Simulation summary

r²SCAN+rVV10 gives the band of the C-C stretch of CH3 bonded to C (mixed with the rock of CH3 bonded to C; bend of CH bonded to two C and Ru; one mode per cell) at the reacting site after the step O-H* + Ru(EtCp)(dmpd) → O-Ru(EtCp)* + Hdmpd (dmpd = 2,4-dimethylpentadienyl) on (101) surface of α-cristobalite SiO$_2$ with 4.9 Q³ silanols/nm² (1.6 nm² cell) (remark: not checked against measurements; the product may have lower forms) an infrared intensity (per cell, field normal to the surface) of 0.2 km/mol.
r²SCAN+rVV10 predicts that the band of the Si-Cl stretch of Cl bonded to Si (one mode per cell) at the reacting site after the step AsCl3(g) → AsCl2* + Cl* (at the two atoms of one dimer (bare Si and bare Si)) on otherwise Cl-terminated Si(001)-2×1 (2.4 nm² cell) (remark: not checked against measurements; this method's intensities are noisy on Si and Ge, and weak ones by twofold or more; the product may have lower forms) has an infrared intensity (per cell, field normal to the surface) of 8.4 km/mol.
rev-vdW-DF2 gives the band of the O-C stretch of CH3 bonded to O (3 modes per cell) at the reacting site after the step N-H* + Hf(OMe)4 → N-Hf(OMe)3* + MeOH on β-Si3N4(0001) with 6.0 NH2 and 6.0 NH per nm² (1.5 nm² cell) (remark: not checked against measurements; the product may have lower forms) an infrared intensity (per cell, field normal to the surface) of 160 km/mol.
rev-vdW-DF2 predicts that the band of the O-H stretch of hydrogen-bonded OH bonded to two Al (the 2nd highest in wavenumber of 4 such; 3 modes per cell) at the reacting site before the step O-H* + O-MoF5* → (O)2MoF4* + HF (earlier: MoF6 binds at O-H and loses F as HF) on hydroxyl-covered (0001) face of alpha-Al$_2$O$_3$ with 15.3 bridged OH groups/nm² (1.4 nm² cell) (remark: not checked against measurements) has an infrared intensity (per cell, field normal to the surface) of 80 km/mol.